formula & case & theory & remark & highest occupied level of the slab's upper half (relative to vacuum) [eV] & lowest unoccupied level of the slab's upper half (relative to vacuum) [eV] \\
\hline
initially clean Si(111)-(2×2) adatom–rest-atom surface after adsorption of 2.6 Br atoms per nm² & 1.53 nm² cell & HSE06//r²SCAN+rVV10 & r2SCAN+rVV10 missed its lab check on level shifts & -5.22 & -4.37 \\
4H-SiC(000-1), with one H on each top C atom, after adsorbing 4.1 HF per nm² & 0.98 nm² cell & r²SCAN+rVV10 & a rebuilt layer, which a real surface needn't reach; on the hexagonally stacked one of this polytype's two terraces; this method missed its lab check on level shifts & -5.38 & -2.46 \\